Simulation summary

With PBE, we obtain for orthorhombic Pt2RuPd3Si3 (Amm2) (remark: doubtful: it includes the strain energy of another functional's geometry) a ΔE_mix vs. P-62m PdRuSi and P-62m PdPtSi of -8.110 meV per atom.